First-principles data

r2SCAN+rVV10 run on H adsorbed on clean ZrN(100), coverage 19.1 nm⁻², reaction 1/2 H2(g) → H(surface), periodic surface cell, 0.84 nm² in area (remark: not checked against measurements; a rebuilt layer, which a real surface needn't reach) finished: mean reaction energy between zero coverage and this coverage = -0.09 eV, mean differential reaction energy over the coverage step from 14.3 per nm² to this coverage = 0.03 eV